With rev-vdW-DF2, we obtain for Si2Cl6(ads) on clean Cu(100) (coverage 0.99 per nm², reacted: split into Si2Cl5 (on Cu) and Cl (on Cu), 1 Si-Cl bond opened) (remark: the same calculation in r2SCAN+rVV10 missed its lab check; other products may be lower) a reactive adsorption energy relative to the gas-phase molecule (negative = exothermic) of -1.86 eV.
With RPBE-D3//r2SCAN+rVV10, we obtain for O3 adsorbed on zinc-blende ZnS(110), with one H2S for each top Zn, a third of them split into SH and H (coverage 0.82 per nm², reacted: split into O2H (with H from the surface, on S) and SOH (with SH from the surface, on Zn), 1 O-O bond opened) (remark: not checked against measurements; other products may be lower) a reactive adsorption energy relative to the gas-phase molecule (negative = exothermic) of -2.88 eV.
Calculations on SiMe2(NMe2)2 adsorbed on bare TiN(111), ending in Ti (coverage 1.08 per nm², reacted: split into SiC4H10N (on Ti), 2 × H (on Ti) and C2H6N (on Ti), 1 Si-N and 2 C-H bonds opened) with r2SCAN+rVV10 (remark: this method missed its lab check; the slab's magnetism is unchecked; the slab's magnetism is probably much exaggerated; other products may be lower) yield a reactive adsorption energy relative to the gas-phase molecule (negative = exothermic) of -6.08 eV.
Calculations on InMe3 adsorbed on bare diamond(100), with symmetric dimers (2×1) (coverage 0.99 per nm², reacted: split into InCH3 (on C) and 2 × CH3 (on C), 2 In-C bonds opened) with HSE06-D3//r2SCAN+rVV10 (remark: the same calculation in r2SCAN+rVV10 missed its lab check) yield a reactive adsorption energy relative to the gas-phase molecule (negative = exothermic) of -6.20 eV.
With r2SCAN+rVV10, we obtain for O2 on a Ge(100)-(2×1) slab whose dimers each hold one SH and one H, with all SH on the same side of the row (coverage 0.78 per nm², reacted: 2 of its O on 1 Ge, inserted into a surface bond, and in the surface 1 Ge-Ge bond opened) (remark: not checked against measurements; other products may be lower) a reactive adsorption energy relative to the gas-phase molecule (negative = exothermic) of -1.42 eV.
With r2SCAN+rVV10, we obtain for MoCl5 on hydroxylated β-Ga2O3(010) with 5.8 μ1-OH and 5.8 bridging OH per nm² (coverage 0.73 per nm², reacted: MoOCl5 (with O from the surface, on Ga)) (remark: not checked against measurements; other products may be lower) a reactive adsorption energy relative to the gas-phase molecule (negative = exothermic) of -2.67 eV.
With HSE06-D3//r2SCAN+rVV10, we obtain for HBr on the clean TiO2-terminated tetragonal SrTiO3(001) surface (coverage 0.83 per nm², reacted: split into Br (on Ti) and H (on O), 1 Br-H bond opened) (remark: not checked against measurements; the real surface's reconstruction is left out; other products may be lower) a reactive adsorption energy relative to the gas-phase molecule (negative = exothermic) of -2.11 eV.
Calculations on CF2 adsorbed on GaN(10-10), with one OH on each top Ga and one H on each top N (coverage 1.01 per nm², reacted: CHOF2 (with OH from the surface, on Ga)) with ωB97M-V//r2SCAN+rVV10 (remark: not checked against measurements; other products may be lower) yield a reactive adsorption energy relative to the gas-phase molecule (negative = exothermic) of -2.00 eV.